First-principles data

compound, symmetry, case, method, remark, result
surface reaction CH3CH2CH2_ads → CH3CH2CH_ads + H_ads on single-crystal Rh(100), -, -, optB88-vdW//rev-vdW-DF2, the same calculation in rev-vdW-DF2 missed its lab check, activation barrier from the adsorbed reactant 0.28 eV
"fluorinated α-Al2O3(0001), with 10.2 F per nm²", -, "reaction Al* + 3 F* + H2O(g) → Al vacancy + AlF2(OH)(g) + HF(g) at a top Al atom (originally bonded to 3 F and 3 O), in a rebuilt form of the surface, 1.37 nm² cell", RPBE//r2SCAN+rVV10, "r2SCAN+rVV10 missed its lab check on which materials etch; the surface has many rebuilt forms, and lower ones may exist", overall reaction energy per atom removed 3.24 eV
ordered Hf0.5Zr0.5O2, Pc, "silver substituting for hafnium (Ag_Hf), polar orthorhombic phase, Hf and Zr in alternate (001) planes, charge +1, spin 1, about C1 symmetry, nucleus: O with 2 Zr at 2.10 to 2.11 Å, 1 O at 2.19 Å and 1 Hf at 2.67 Å, 4.67 Å from the atom with the most spin", r2SCAN on HSE06 geometries, "a lower, rearranged state exists", quadrupole coupling eQVzz/h of ¹⁷O -8.98 MHz; net spin on the atom (in its Voronoi cell) 0.534 electrons
otherwise H-covered Ge(001)-2×1, -, "reaction SiH3Cl(g) → SiH3* + Cl* (dissociative adsorption; SiH3 goes to the Ge atom and Cl to the Sn atom) at neighbouring atoms of two dimers in one row (bare Ge and bare Sn), 2.56 nm² cell", r2SCAN+rVV10, not checked against measurements, adsorption energy before reaction (negative if bound) -0.47 eV; reaction energy (from the separated reactants to the product) -1.67 eV
a-GaZnO (Ga:Zn = 2:1), -, "O atom (bonded to 2 Ga and 1 Zn; 3.78 Å from the defect) at interstitial H (charge +1; as a hydroxyl; nearest metals Zn at 2.3 Å, Ga at 2.4 Å, Zn at 2.5 Å, Ga at 2.7 Å and Ga at 3.2 Å)", HSE06 on r2SCAN geometries, "such values missed their lab check; a learned potential made the glass; includes a lasting rearrangement of the glass; the sign means little, as η is near 1", quadrupole coupling C_Q of ¹⁷O 5.15 MHz
uncovered (110) face of molybdenum, -, "band of the antisymmetric C-H stretch of CH3 bonded to N (2 modes per cell) at the reacting site before the step NMe2* + H* → HNMe2 (earlier: HNMe2 dissociates at a bond to H), slab model with a cell area of 1.1 nm²", rev-vdW-DF2, not checked against measurements, "infrared intensity (per cell, field normal to the surface) 1.1 km/mol"
a single W adatom at a B step (with a triangular microfacet) of Cu(111), -, -, transition-state theory on PBEsol with r2SCAN+rVV10's prefactor, "the same calculation in r2SCAN+rVV10 missed its lab check on barriers; the adatom is metastable, as it's lower once it enters or rearranges the surface; functionals disagree on its spin", rate per path of descending the step by a hop (25 °C) 0.0013 s⁻¹; rate per path of descending the step by a hop (100 °C) 1.4 s⁻¹; rate per path of descending the step by a hop (250 °C) 3900 s⁻¹; rate per path of descending the step by a hop (400 °C) 320000 s⁻¹
uncovered (110) face of tungsten, -, "F atom (bonded to C; one of 3 alike) of intact adsorbed CF3COOH, adsorbed at a surface density of 0.88 × 10¹⁴ per cm²", PBEsol ΔSCF on r2SCAN+rVV10 geometries, "its lab check passed, but had no case like this", "core-level F 1s binding energy (from the Fermi level, calibrated to one measured line) 687.69 eV"
"interstitial Bi impurity in hydrogenated silicon nitride dielectric (amorphous SiN:H, [H] = 20 at.%)", -, "+3 charge state, Fermi level at the middle of the gap, averaged over supercells using the most stable site in each", PBEsol on r2SCAN geometries, not checked against measurements; the glass is a bond-switching model; the guest binds to a flaw of the glass in some cells, solution energy (against bulk Bi) 4.87 eV; solution energy (against a free Bi atom) 1.97 eV
"Mg/Nb co-substituted Pca2₁ Hf0.5Zr0.5O2 (Mg on 6.25% of cation sites, Nb on 12.5% of cation sites)", -, "zero external stress, one special quasi-random Hf13Zr13Nb4Mg2O64 cell, domain-wall-free switching with interchange of the spacer and polar layers", r2SCAN, the same calculation in r2SCAN+rVV10 missed its lab check; real films switch at far lower fields, intrinsic coercive field from the path's steepest slope (forward) 7.1 MV/cm; intrinsic coercive field from the path's steepest slope (backward) 7.7 MV/cm
the aqueous cleavage of the Si-O bond of Si(OSiH3)2(OH)-OH (a cluster model of SiO2) by H3PO4 with H3O⁺, -, "3 further explicit waters, etchant at 1 mol/L, its parts already together, associative path", LC-ωPBE-D3(BJ)/SMD//B3LYP-D4, this method missed its lab check, "Gibbs energy barrier at 25 °C (largest rise from the reactants or any minimum reached first) 69.2 kJ/mol; log10 of the Eyring rate per bond in s⁻¹ (25 °C, 1 mol/L of preassociated etchant) 0.7"
extra Sb atom in phosphosilicate glass with one P to eight Si, -, "+3 charge state, Fermi level at the middle of the gap, averaged over supercells using the most stable site in each", PBEsol on r2SCAN geometries, not checked against measurements; the glass is a bond-switching model, solution energy (against bulk Sb) 5.85 eV; solution energy (against a free Sb atom) 2.75 eV
bare Co(0001), -, "ordered monolayer of the thiol C12H26S (R-SH → RS* + ½ H2, R = dodecyl), 3.81 molecules per nm², 1 per cell", BEEF-vdW on rev-vdW-DF2 geometries, not checked against measurements; uncertain by about 0.2 μB, change in the ferromagnetic slab's spin moment on coating -0.4 μB per molecule
intermediate in the aqueous cleavage of the Si-O bond of Si(OH)3-OPO(OH)2 (a cluster model of phosphosilicate glass) by two HF, -, "3 further explicit waters, etchant at 1 mol/L, its parts already together, associative path; at this point: adduct", ωB97M-V/SMD//B3LYP-D4, -, Si-O Wiberg bond order (bond to the leaving group) 0.48; intrinsic atomic orbital charge on the central Si 1.93 e; intrinsic atomic orbital charge on the leaving O -0.98 e; Si-F Wiberg bond order (new bond) 0.52
bare β-Si3N4(10-10), -, "C atom (in C2H5Zn; bonded to 2 H, C and Zn) of reacted ZnEt2 (split into C2H5Zn (on N) and C2H5 (on Si)), coverage 0.76 per nm²", PBEsol ΔSCF on r2SCAN+rVV10 geometries, not checked against measurements; other products may be lower, "core-level C 1s binding-energy shift (relative to C bonded to 2 H, C and Zn in gaseous ZnEt2) -0.45 eV"
regular C-C bond with added NH near the interface of SiO2 on the polar faces of 4H-SiC (model 4), -, 1.1 Å into the 4H-SiC from its (0001) silicon-face interface with SiO2 (interface 1), HISS, one site in one model; a lower structure may be missing; the defect moves or rebonds away from this site; not checked against measurements, binding energy (positive if bound) relative to a free NH radical (charge 0 before and after) 3.35 eV; binding energy (positive if bound) relative to a free NH radical (Fermi level at mid-gap of 4H-SiC) 3.35 eV; binding energy (positive if bound) relative to a free NH radical (Fermi level at the CBM of 4H-SiC) 3.35 eV
AuAl2, Fm-3m, "zirconium diffusing by the vacancy mechanism, Al-site substitutional–vacancy pair, vacancy also on the Al site", RPBE on r2SCAN geometries, the same calculation in r2SCAN missed its lab check, activation energy of diffusion at a fixed vacancy concentration 0.55 eV
Pd_6 cluster on the clean TiC(100) surface, -, no chemical reaction with the support, PBEsol, the same calculation in r2SCAN+rVV10 missed its lab check, energy of the heaped or upright form less the flat-lying form 0.30 eV
luzonite Ga0.75Al0.25As, P-43m, "tin substituting for gallium (Sn_Ga), ordered phase of the alloy", r2SCAN with HSE06 band edges, this method missed its lab check, highest stable charge 1 e; lowest stable charge 0.00 e
alpha-gallium nitride, -, "Tc replacing Ga, charge +2, spin 1, about C3v symmetry, nucleus: Ga with 4 N at 1.92 to 2.04 Å, 3.21 Å from the atom with the most spin, mean of 3 alike", DD-PBE0 on HSE06 geometries, -, quadrupole coupling eQVzz/h of ⁶⁹Ga 31.5 MHz; net spin on the atom (in its Voronoi cell) 0.013 electrons
a-InZnO (In:Zn = 1:2), -, "In atom (bonded to 5 O; 3.73 Å from the defect) at an O vacancy (charge +2; the missing O was bonded to 2 In and 2 Zn; nearest metals Zn at 2.1 Å, Zn at 2.3 Å, In at 2.4 Å, In at 2.4 Å and Zn at 2.8 Å)", r2SCAN, "not checked against measurements; a learned potential made the glass; includes a lasting rearrangement of the glass; without the cell's charged background, about 0.2 eV higher per unit of positive charge; with the core hole its sign may differ", initial-state In 1s binding-energy shift (relative to its element's mean in the defect-free film) -0.20 eV; initial-state In 1s binding-energy shift (relative to the same atom without the defect) -0.15 eV
Ir(111) surface step CH3OH(a) → CH2OH(a) + H(a) (1.9 MeCp/nm² preadsorbed), -, periodic surface cell of 1.61 square nanometres, r2SCAN+rVV10//rev-vdW-DF2, the same calculation in rev-vdW-DF2 missed its lab check on clean surfaces' barriers; it binds differently on the clean surface; the clean surface's cell may differ in width, "energy of the transition state less that on the clean surface, both relative to the gas 0.22 eV"
wurtzite AlN, P63mc, "B on Al's site next to a vacancy of Al, charge -1, spin 1, about C1 symmetry, nucleus: Al with 4 N at 1.87 to 1.95 Å, 1.95 Å from the atom with the most spin", PBEsol on HSE06 geometries, the isotropic part lacks core polarization, isotropic ²⁷Al hyperfine coupling a -10.3 MHz; axial ²⁷Al hyperfine coupling b (A∥ = a + 2b) 0.38 MHz
alpha-quartz SiO2, P3221, "boron-lithium pair (B_Si–Li_i), spin-1/2 center with charge -1 and roughly C1 symmetry", HSE06, this charge is never the stable one, net spin on all the B atoms 0.00 electrons; net spin on all the Li atoms 0.19 electrons; net spin on all the O atoms 0.39 electrons; net spin on all the Si atoms 0.43 electrons
reaction AlH(CH3)2* → AlH(CH3)* + CH3* on Al-terminated γ-TiAl(110) precovered with 17.5 Al per nm², -, periodic surface cell of 1.37 square nanometres, harmonic transition-state theory on rev-vdW-DF2, "this method missed its lab check on clean surfaces' barriers; an adsorbed state may be short-lived; the barrier may be far too high, as the top wasn't joined to the reactant; no saddle, as the path falls straight to the products", log10 of the forward rate constant in s⁻¹ (200 °C) 8.0; log10 of the forward rate constant in s⁻¹ (300 °C) 8.7; log10 of the forward rate constant in s⁻¹ (400 °C) 9.2
beta-Ga2O3, C2/m, "iron-zinc pair (Fe_Ga–Zn_Ga), charge +1, spin 3/2, on the Ga site with 4 O at a mean 1.84 Å and the Ga site with 6 O at a mean 2.00 Å, about C1 symmetry, nucleus: Fe with 6 O at 1.72 to 2.00 Å, part of the defect and with the most spin", PBEsol on HSE06 geometries, "transition-metal guests' couplings missed their lab check; the ground state is unsure; the orbital term is left out, and may be large", isotropic ⁵⁷Fe hyperfine coupling a -12.5 MHz; axial ⁵⁷Fe hyperfine coupling b (A∥ = a + 2b) 0.91 MHz
the reaction Si3H8* → SiH3SiH2SiH2* + H* on Si-terminated CoSi2(111) precovered with 0.7 iPr-dad per nm², -, "1.49 nm² cell, iPr-dad: 1,4-diisopropyl-1,4-diazabutadiene", rev-vdW-DF2, this method missed its lab check on clean surfaces' barriers; an adsorbed state may be short-lived, reverse activation barrier from the separately adsorbed products 1.52 eV
amorphous In-Zn oxide (In:Zn = 1:1), -, "In atom (bonded to 6 O; 3.48 Å from the defect) at an O vacancy holding one H (charge +1; as H on metal; the missing O was bonded to 2 In and 2 Zn; nearest metals Zn at 1.9 Å, In at 2.1 Å, Zn at 2.6 Å, In at 3.0 Å and In at 3.6 Å)", r2SCAN, "not checked against measurements; a learned potential made the glass; without the cell's charged background, about 0.2 eV higher per unit of positive charge; with the core hole its sign may differ", initial-state In 1s binding-energy shift (relative to its element's mean in the defect-free film) 0.44 eV; initial-state In 1s binding-energy shift (relative to the same atom without the defect) -0.06 eV
HfB2, P6/mmm, "interstitial nitrogen atom (N_i), N at its preferred site, with 2 B in its coordination shell", r2SCAN, "rough, from a coarse k-mesh", relaxation volume 10.7 Å³
(001)-oriented polar orthorhombic Hf0.5Zr0.5O2 (space group Pca2_1) between short-circuited (110)-oriented molybdenum electrodes, -, "8 cation planes thick, ordered alloy, bcc Mo strained to fit the film, abrupt single-domain model, polarization counted from cubic fluorite, with Hf in place of all the outermost cations at its top interface, polarized away from the top interface", r2SCAN+rVV10, not checked against measurements, out-of-plane electric field in the film (negative if it opposes the polarization) 0.4 MV/cm
amorphous In-Ga-Zn-O (In:Ga:Zn = 2:3:1), -, "H atom (of a hydroxyl; nearest O at 1.023 and 1.49 Å; its O has Ga at 1.86 Å (which has 4 O), In at 2.11 Å (6 O)) at interstitial H (charge +1; as a hydroxyl; nearest metals Ga at 2.3 Å, In at 2.6 Å, In at 2.7 Å, In at 2.9 Å and In at 2.9 Å)", HSE06 on r2SCAN geometries, "such values missed their lab check, which had only other elements; a learned potential made the glass", quadrupole coupling C_Q of ²H 0.143 MHz; field-gradient asymmetry η 0.18
diamond cubic Si, -, "arsenic-platinum pair (As_Si–Pt_Si), energetically preferred configuration in each charge state", r2SCAN, the spin is unsure, "relaxation volume (charge -1, Fermi level at the valence band top) 0.6 Å³; relaxation volume (charge -1, Fermi level at the conduction band bottom) 3.4 Å³; slope of the formation energy with tensile biaxial strain in the (001) plane (charge -1, Fermi level at the valence band top, minimum over orientations) -106 meV/%; slope of the formation energy with tensile biaxial strain in the (001) plane (charge -1, Fermi level at the valence band top, maximum over orientations) 47 meV/%; slope of the formation energy with tensile strain under uniaxial stress along [110] (charge -1, Fermi level at the valence band top, minimum over orientations) -63 meV/%; slope of the formation energy with tensile strain under uniaxial stress along [110] (charge -1, Fermi level at the valence band top, maximum over orientations) 74 meV/%"